Q: What does r2SCAN+rVV10 give for one In atom on a perfect InSe monolayer without a substrate (at the energy maximum along the penetration reaction coordinate)?
A: The structural deformation energy of the sheet is 2.90 eV.

Task: estimate the r2SCAN result for amorphous gallium zinc oxide (1:1 Ga:Zn) with one O replaced by N (O site, first coordination shell in the undefected structure: 2 Ga (1.83, 1.84 Å) + 1 Zn (1.98 Å)) (remark: a learned potential made the glass; not checked against measurements, and a related check on crystals missed; one site in one model).
Answer: (+/-) transition level above the valence band 0.16 eV